Calculated properties

Ba6TiO8 in Fm-3m, No. 225 was studied in GGA-PBEsol, where its bulk modulus K equals 85 GPa.